Computed values

r2SCAN meta-GGA run on amorphous indium gallium zinc oxide with an atomic ratio of In:Ga:Zn = 2:3:1, O atom (bonded to 1 In, 1 Ga and 1 Zn; 3.54 Å from the defect) at interstitial H (charge +1; as a hydroxyl; nearest metals Ga at 2.5 Å, Zn at 2.6 Å, Zn at 2.8 Å, In at 2.9 Å and In at 2.9 Å) (remark: such values missed their lab check; a learned potential made the glass) finished: nuclear quadrupole coupling constant C_Q of ¹⁷O = 5.33 MHz, η_Q = 0.66
r2SCAN meta-GGA run on amorphous gallium zinc oxide with an atomic Ga:Zn ratio of 2:1, O atom (bonded to 2 Ga and 1 Zn; 3.07 Å from the defect) at interstitial H (charge +1; as a hydroxyl; nearest metals Ga at 2.4 Å, Ga at 2.6 Å, Zn at 2.6 Å, Ga at 2.6 Å and Zn at 3.2 Å) (remark: such values missed their lab check; a learned potential made the glass) finished: nuclear quadrupole coupling constant C_Q of ¹⁷O = 5.55 MHz, η_Q = 0.87
r2SCAN meta-GGA run on amorphous indium gallium zinc oxide with an atomic ratio of In:Ga:Zn = 1:3:6, O atom (bonded to 1 In and 3 Zn; 2.85 Å from the defect) at an O vacancy (charge +2; the missing O was bonded to 3 In and 1 Zn; nearest metals Zn at 2.4 Å, In at 2.4 Å, In at 2.5 Å, In at 2.7 Å and In at 2.9 Å) (remark: such values missed their lab check; a learned potential made the glass; includes a lasting rearrangement of the glass) finished: nuclear quadrupole coupling constant C_Q of ¹⁷O = -2.14 MHz, η_Q = 0.25
r2SCAN meta-GGA run on amorphous gallium zinc oxide with an atomic Ga:Zn ratio of 1:5, O atom (bonded to 1 Ga and 3 Zn at 1.90 to 2.15 Å), defect-free, melt-quenched sample 7 (remark: such values missed their lab check; a learned potential made the glass; the sign means little, as η is near 1) finished: nuclear quadrupole coupling constant C_Q of ¹⁷O = 2.83 MHz, η_Q = 0.93
HSE06 on r2SCAN geometries run on amorphous indium zinc oxide with an atomic In:Zn ratio of 5:1, O atom (bonded to 4 In at 2.19 to 2.44 Å), defect-free, melt-quenched sample 4 (remark: such values missed their lab check; a learned potential made the glass) finished: nuclear quadrupole coupling constant C_Q of ¹⁷O = 2.75 MHz
HSE06 on r2SCAN geometries run on amorphous Ga2O3, O atom (bonded to 3 Ga at 1.84 to 2.13 Å) (the lower in coupling of 2 such), defect-free, quenched sample 7 (remark: such values missed their lab check; a learned potential made the glass; the sign means little, as η is near 1) finished: nuclear quadrupole coupling constant C_Q of ¹⁷O = -5.31 MHz
LAK on r2SCAN geometries run on amorphous indium zinc oxide with an atomic In:Zn ratio of 2:1, O atom (bonded to 3 In and 1 Zn; 3.83 Å from the defect) at an O vacancy holding one H (charge -1; as H on metal; the missing O was bonded to 3 In and 1 Zn; nearest metals In at 1.9 Å, In at 2.1 Å, In at 2.6 Å, Zn at 2.7 Å and In at 2.9 Å) (remark: such values missed their lab check; a learned potential made the glass; it may ionize in a larger cell; metals trap two of the electrons, and in HSE06 such forms are almost never as stable as charge +1) finished: nuclear quadrupole coupling constant C_Q of ¹⁷O = 2.18 MHz
r2SCAN meta-GGA run on amorphous indium gallium oxide with an atomic In:Ga ratio of 1:5, O atom (bonded to 3 Ga; 2.56 Å from the defect) at interstitial H (charge -1; as H on metal; nearest metals Ga at 1.5 Å, Ga at 3.0 Å, Ga at 3.0 Å, Ga at 3.2 Å and Ga at 3.3 Å) (remark: such values missed their lab check; a learned potential made the glass; usually not the lowest form at this charge) finished: nuclear quadrupole coupling constant C_Q of ¹⁷O = 5.45 MHz, η_Q = 0.56
HSE06 on r2SCAN geometries run on amorphous indium zinc oxide with an atomic In:Zn ratio of 1:2, O atom (bonded to 3 In and 1 Zn; to 2 In and 2 Zn without the defect; 2.03 Å from the defect) at an O vacancy (charge 0; the missing O was bonded to 1 In and 3 Zn; nearest metals Zn at 1.6 Å, In at 1.6 Å, Zn at 2.2 Å, Zn at 2.8 Å and In at 3.3 Å) (remark: such values missed their lab check; a learned potential made the glass; it may ionize in a larger cell; the sign means little, as η is near 1) finished: nuclear quadrupole coupling constant C_Q of ¹⁷O = 2.60 MHz
LAK on r2SCAN geometries run on amorphous indium gallium zinc oxide with an atomic ratio of In:Ga:Zn = 1:1:4, O atom (bonded to 1 In and 2 Ga; 2.86 Å from the defect) at an O vacancy with one H 3.0 Å away (charge -1; as H on metal; the missing O was bonded to 1 In and 2 Zn; the metals nearest to the vacant site are In at 1.5 Å, Zn at 1.7 Å, Zn at 2.6 Å, Ga at 3.1 Å and Zn at 3.1 Å) (remark: such values missed their lab check; a learned potential made the glass; metals trap two of the electrons, and in HSE06 such forms are almost never as stable as charge +1) finished: nuclear quadrupole coupling constant C_Q of ¹⁷O = 4.59 MHz
LAK on r2SCAN geometries run on amorphous In-Ga-Zn oxide (In:Ga:Zn = 1:4:1), O atom (bonded to 1 In, 2 Ga and 1 Zn; 2.99 Å from the defect) at an O vacancy holding two H (charge +2; as one H on metal and a hydroxyl; the missing O was bonded to 1 In, 1 Ga and 1 Zn; nearest metals Ga at 2.0 Å, In at 2.2 Å, Zn at 2.2 Å, Ga at 3.2 Å and Ga at 3.8 Å) (remark: such values missed their lab check; a learned potential made the glass) finished: nuclear quadrupole coupling constant C_Q of ¹⁷O = 2.81 MHz
LAK on r2SCAN geometries run on amorphous gallium zinc oxide with an atomic Ga:Zn ratio of 5:1, O atom (bonded to 2 Ga and 1 Zn; 2.61 Å from the defect) at interstitial H (charge -1; as H on metal; nearest metals Ga at 1.5 Å, Zn at 2.1 Å, Ga at 2.5 Å, Ga at 2.8 Å and Ga at 2.9 Å) (remark: such values missed their lab check; a learned potential made the glass; usually not the lowest form at this charge) finished: nuclear quadrupole coupling constant C_Q of ¹⁷O = 5.55 MHz
r2SCAN meta-GGA run on amorphous In-Ga-Zn oxide (In:Ga:Zn = 3:1:1), O atom (bonded to 3 In and 1 Zn; 3.05 Å from the defect) at an O vacancy with one H 2.2 Å away (charge -1; as H on metal; the missing O was bonded to 2 In and 1 Zn; the metals nearest to the vacant site are In at 1.6 Å, Zn at 1.7 Å, In at 2.4 Å, Ga at 3.3 Å and In at 3.5 Å) (remark: such values missed their lab check; a learned potential made the glass; it may ionize in a larger cell; metals trap two of the electrons, and in HSE06 such forms are almost never as stable as charge +1) finished: nuclear quadrupole coupling constant C_Q of ¹⁷O = -3.46 MHz, η_Q = 0.70
r2SCAN meta-GGA run on amorphous indium gallium zinc oxide with an atomic ratio of In:Ga:Zn = 2:1:3, O atom (neighbours Ga at 1.87 Å (which has 4 O), Ga at 1.92 Å (4 O), Zn at 2.00 Å (4 O); 1.8 Å from the defect) at an O vacancy (charge +2; the missing O was bonded to 1 In, 1 Ga and 2 Zn; nearest metals Zn at 2.2 Å, Ga at 2.3 Å, Zn at 2.4 Å, In at 2.6 Å and Zn at 3.4 Å) (remark: such values missed their lab check; a learned potential made the glass; the sign means little, as η is near 1) finished: nuclear quadrupole coupling constant C_Q of ¹⁷O = 2.93 MHz, η_Q = 0.90
HSE06 on r2SCAN geometries run on amorphous indium zinc oxide with an atomic In:Zn ratio of 1:5, O atom (bonded to 4 Zn; 2.50 Å from the defect) at interstitial H (charge +1; as a hydroxyl; nearest metals Zn at 2.2 Å, Zn at 2.4 Å, Zn at 2.4 Å, Zn at 2.7 Å and In at 2.7 Å) (remark: such values missed their lab check; a learned potential made the glass; includes a lasting rearrangement of the glass) finished: nuclear quadrupole coupling constant C_Q of ¹⁷O = 2.61 MHz
HSE06 on r2SCAN geometries run on amorphous indium zinc oxide with an atomic In:Zn ratio of 1:3, O atom (bonded to 1 In and 3 Zn at 2.01 to 2.07 Å), defect-free, melt-quenched sample 6 (remark: such values missed their lab check; a learned potential made the glass) finished: nuclear quadrupole coupling constant C_Q of ¹⁷O = 3.40 MHz
LAK on r2SCAN geometries run on amorphous gallium zinc oxide with an atomic Ga:Zn ratio of 1:2, O atom (bonded to 1 Ga and 3 Zn; 3.19 Å from the defect) at an O vacancy holding one H (charge +1; as H on metal; the missing O was bonded to 4 Zn; nearest metals Zn at 1.7 Å, Zn at 2.0 Å, Zn at 2.2 Å, Zn at 2.7 Å and Zn at 3.2 Å) (remark: such values missed their lab check; a learned potential made the glass) finished: nuclear quadrupole coupling constant C_Q of ¹⁷O = 3.08 MHz
HSE06 on r2SCAN geometries run on amorphous gallium zinc oxide with an atomic Ga:Zn ratio of 1:1, O atom (neighbours Ga at 1.85 Å (which has 4 O), Ga at 1.94 Å (4 O), Ga at 2.00 Å (5 O), Zn at 2.13 Å (4 O); 3.28 Å from the defect) at an O vacancy (charge +2; the missing O was bonded to 2 Ga and 1 Zn; nearest metals Ga at 2.7 Å, Ga at 3.2 Å, Ga at 3.3 Å, Zn at 3.4 Å and Ga at 3.5 Å) (remark: such values missed their lab check; a learned potential made the glass; includes a lasting rearrangement of the glass; the sign means little, as η is near 1) finished: nuclear quadrupole coupling constant C_Q of ¹⁷O = 2.16 MHz, η_Q = 0.90
HSE06 on r2SCAN geometries run on amorphous In2O3, O atom (bonded to 4 In at 2.10 to 2.26 Å), defect-free, melt-quenched sample 5 (remark: such values missed their lab check; a learned potential made the glass) finished: nuclear quadrupole coupling constant C_Q of ¹⁷O = -1.29 MHz
r2SCAN meta-GGA run on amorphous In-Ga oxide (In:Ga = 2:1), O atom (bonded to 3 In and 1 Ga at 1.94 to 2.36 Å), defect-free, quenched sample 4 (remark: such values missed their lab check; a learned potential made the glass) finished: nuclear quadrupole coupling constant C_Q of ¹⁷O = 3.45 MHz, η_Q = 0.51
HSE06 on r2SCAN geometries run on amorphous indium gallium oxide with an atomic In:Ga ratio of 3:1, O atom (bonded to 2 In and 1 Ga; 3.68 Å from the defect) at an O vacancy (charge +2; the missing O was bonded to 2 In and 1 Ga; nearest metals Ga at 2.0 Å, In at 2.5 Å, In at 3.0 Å, In at 3.2 Å and Ga at 3.4 Å) (remark: such values missed their lab check; a learned potential made the glass; includes a lasting rearrangement of the glass) finished: nuclear quadrupole coupling constant C_Q of ¹⁷O = 5.70 MHz
HSE06 on r2SCAN geometries run on amorphous indium gallium zinc oxide with an atomic ratio of In:Ga:Zn = 1:3:2, O atom (bonded to 2 In and 2 Ga; 4.00 Å from the defect) at interstitial H (charge -1; as a hydroxyl; nearest metals Zn at 2.6 Å, Zn at 2.7 Å, Ga at 2.7 Å, In at 2.8 Å and Ga at 2.9 Å) (remark: such values missed their lab check; a learned potential made the glass; metals trap two of the electrons, and in HSE06 such forms are almost never as stable as charge +1) finished: nuclear quadrupole coupling constant C_Q of ¹⁷O = -2.94 MHz
LAK on r2SCAN geometries run on amorphous indium gallium zinc oxide with an atomic ratio of In:Ga:Zn = 3:1:2, O atom (bonded to 2 In and 2 Zn; 3.37 Å from the defect) at interstitial H (charge -1; as a hydroxyl; nearest metals In at 2.5 Å, In at 2.6 Å, Zn at 2.6 Å, Zn at 2.7 Å and Zn at 2.7 Å) (remark: such values missed their lab check; a learned potential made the glass; metals trap two of the electrons, and in HSE06 such forms are almost never as stable as charge +1; includes a lasting rearrangement of the glass) finished: nuclear quadrupole coupling constant C_Q of ¹⁷O = -2.03 MHz
HSE06 on r2SCAN geometries run on amorphous indium gallium zinc oxide with an atomic ratio of In:Ga:Zn = 1:1:2, O atom (bonded to 2 In, 1 Ga and 1 Zn; 3.59 Å from the defect) at interstitial H (charge -1; as a hydroxyl; nearest metals Zn at 2.5 Å, Zn at 2.6 Å, Zn at 2.6 Å, Zn at 2.6 Å and In at 2.7 Å) (remark: such values missed their lab check; a learned potential made the glass; it may ionize in a larger cell; metals trap two of the electrons, and in HSE06 such forms are almost never as stable as charge +1; includes a lasting rearrangement of the glass) finished: nuclear quadrupole coupling constant C_Q of ¹⁷O = 2.75 MHz